DFT results

PET-OMat-S (machine-learned potential) predicts that orthorhombic Sc2SnP (Cmcm) has a volume of 22 Å³ per atom.